{"compound": "tetragonal intermetallic CuAl3", "space_group": "P4/mmm", "method": "DFT (r2SCAN)", "logarithmic average phonon frequency ω_log in r2SCAN [meV]": 23.4, "r2SCAN-calculated λ × mean-squared phonon energy [meV²]": 262}
{"compound": "rhombohedral hafnium niobium nitride HfNbN2", "space_group": "R-3m", "method": "a learned potential, on a structure that the potential relaxed and DFT didn't", "mean atomic volume of the structure optimised with a machine-learned potential and not with DFT [Å3/atom]": 11.06, "formation energy from a machine-learning potential on its own relaxed structure without DFT relaxation [eV per atom]": -1.518, "MLIP energy above competing phases (MLIP-relaxed structure, no DFT relaxation) [meV per atom]": 72}
{"compound": "triclinic cobalt metavanadate", "method": "r2SCAN+U", "shear modulus of elasticity [GPa]": 55, "E [GPa]": 140}
{"compound": "trigonal GeSiBr", "space_group": "P-3m1", "method": "hybrid DFT (HSE06)", "theoretical minimum vertical gap between the valence and conduction bands [eV]": 1.63}